Computed values

Compound  Space group  Case  Functional  Remark  Energy of substitution [eV]
A15 Cr3Ir  -  Pb-for-Ir substitution, substituted fraction x = 1/8  DFT-HSE06  doubtful: it includes the strain energy of another functional's geometry  2.81
CdHg4Se3Te2  C2  Cl-for-Se substitution (site 1 of 3), substituted fraction x = 1/9  DFT-PBEsol  -  -0.05
CuLaMg4  P-62m  Sn-for-Mg substitution (next to 2 Cu, 2 La and 8 Mg), substituted fraction x = 1/24  r2SCAN+D3(BJ)  doubtful  -1.30
Pt4Se5Te5Ti  P3m1  Br-for-Te substitution (site 2 of 5), substituted fraction x = 1/15  HSE06+D3(BJ)  -  0.67
As3Ga5InP3  Pmm2  Si-for-As substitution (site 1 of 2), substituted fraction x = 1/6  BEEF-vdW  -  1.41
Al3Ga3In2P8  Pm  Pb-for-Al substitution (site 2 of 3), substituted fraction x = 1/6  DFT-PBEsol  -  2.36
AgCu7  Fmmm  Zn substituting for Ag, 1 in 4  vdW-DF2  -  -0.50
1T-PtSe2  P-3m1  Al-for-Pt substitution, substituted fraction x = 1/9  r2SCAN+rVV10  -  -1.09
V8W  I4/mmm  Nb-for-vanadium substitution (14-fold site), substituted fraction x = 1/24  DFT-r2SCAN  -  0.24
HgSe3Zn2  Cc  Au-for-Hg substitution, substituted fraction x = 1/6  DFT-PBEsol  -  1.17
CoHfSi  Pnma  Mo-for-Co substitution, substituted fraction x = 1/8  SOGGA11  -  1.18
AuMnNiPd  I-4m2  Li-for-Ni substitution, substituted fraction x = 1/8  r2SCAN+rVV10  doubtful: it includes the strain energy of another functional's geometry  -1.10
hexagonal GeSb4Te7  P-3m1  Pt-for-Ge substitution, substituted fraction x = 1/4  r2SCAN+rVV10  -  0.33
spinel S2Ti  -  Si-for-Ti substitution, substituted fraction x = 1/16  r2SCAN+SOC  doubtful: it includes the strain energy of another functional's geometry  3.13
monoclinic ZrO2  P21/c  Si substituting for O (3-fold site), 1 in 16  AM05  doubtful: it includes the strain energy of another functional's geometry  8.76
AgAsCuO4  I-4  Pt-for-Ag substitution, substituted fraction x = 1/4  DFT-HSE06  -  2.23
S4Ti5  I4/m  Cl-for-S substitution, substituted fraction x = 1/12  DFT-HSE06  -  1.34
Ba2Ir3O9  I23  N-for-O substitution (site 1 of 2), substituted fraction x = 1/18  optPBE-vdW  doubtful: it includes the strain energy of another functional's geometry  3.02
BiLuO4  C2/c  N-for-O substitution (3-fold site), substituted fraction x = 1/16  DFT-r2SCAN  -  4.79
C8MoSi7  I-4m2  Bi-for-Si substitution (site 2 of 2), substituted fraction x = 1/14  DFT-PBEsol  doubtful  5.17
AuPd2SbSn  P3m1  Ga-for-Sn substitution, substituted fraction x = 1/6  optB88-vdW  doubtful: it includes the strain energy of another functional's geometry  -0.67
CoCuGaO4  Imma  Pb-for-Co substitution, substituted fraction x = 1/4  DFT-PBEsol  not the ground state; doubtful: the cell isn't fully relaxed  0.27
NaCl-type ScSe  -  I-for-Se substitution, substituted fraction x = 1/16  DFT-PBEsol  -  2.22
Ga6LaY2  P-31m  Al-for-Ga substitution, substituted fraction x = 1/18  SG4  -  0.41
SZr  P4/nmm  La-for-Zr substitution, substituted fraction x = 1/16  r2SCAN+SOC  -  -0.53
Mg5ZnIn2  C2/m  Pb substituting for In, 1 in 8  r2SCAN+SOC  doubtful: it includes the strain energy of another functional's geometry  0.24
WC-type TeZr  -  Na-for-Zr substitution, substituted fraction x = 1/18  DFT-HSE06  -  1.64
CrRh2Sn  P4/mmm  Ru substituting for Rh, 1 in 16  DFT-PBEsol  -  0.62
Ca2Ge2NiRh  P-4m2  Fe-for-Rh substitution, substituted fraction x = 1/4  r2SCAN+rVV10  doubtful: it includes the strain energy of another functional's geometry  0.89
CdHgSe2  I-42d  Bi-for-Se substitution, substituted fraction x = 1/16  DFT-HSE06  -  2.31
antiferrodistortive O3SrTi  -  Cd-for-Ti substitution, substituted fraction x = 1/8  BEEF-vdW  doubtful  9.83
AlCu3Ti4  P4mm  Mo-for-Ti substitution (site 2 of 4), substituted fraction x = 1/16  PET-MAD-S 1.6 (machine-learned potential)  -  0.60